Computed values

formula; symmetry; theory; energy offset between the first and second valence bands [eV]
AsIn3S3; Cm, no. 8; r²SCAN+rVV10; 0.64
ordered Ga0.5Al0.5S; C2/c, no. 15; r²SCAN+rVV10; 0.33
F6NaNb; R-3, no. 148; r²SCAN; 0.00
KLi2RbTe2; P4mm, no. 99; r²SCAN+rVV10; 0.00
Cl8Li2SrTh; P2/m, no. 10; r²SCAN+rVV10; 0.16
AcNaSe2; R-3m, no. 166; r²SCAN+rVV10; 0.08
Br7Cs2RbSn2; I4/mmm, no. 139; r²SCAN+rVV10; 0.36
HSe2V; R3m, no. 160; r²SCAN+rVV10; 0.49